DFT results

We ran transition-state theory on HSE06-D3(BJ)//r²SCAN+rVV10 on the reaction [C4H12NSi]* + Ru(cymene)(chd) → [C4H12NSi]Ru(cymene)* + chd (Ru(cymene)(chd) = (1,3-cyclohexadiene)(p-cymene)ruthenium) at a full inhibitor layer of bis(dimethylamino)dimethylsilane (bound by SiMe2(NMe2)2 + H* → SiC4H12N* + C2H7N; 0.7 per nm²) on methylated a-SiO2 representing SiOCH, with surface densities of 2.8 nm⁻² for Si-CH3 and 1.4 nm⁻² for OH (in-plane cell area 1.45 nm², pressure of the gas 10 Pa) (remark: not checked against measurements; from a constrained structure, not a true saddle; one patch of a glass that a learned potential made; the products lie above the transition state; the slab may have a lower form; the top may be a constrained point on the way into the layer; with estimated vibrations) and found that its log10 of the net rate per site in s⁻¹, ignoring competing reactions (150 °C) is -25.3, its log10 of the net rate per site in s⁻¹, ignoring competing reactions (250 °C) is -20.5 and its log10 of the net rate per site in s⁻¹, ignoring competing reactions (350 °C) is -17.4.